Calculated properties

| compound | symmetry | theory | remark | top zone-centre optical mode [cm^-1] |
|---|---|---|---|---|
| Mo2 P1 | I4/mcm, tetragonal | HSE | without LO-TO splitting | 417 |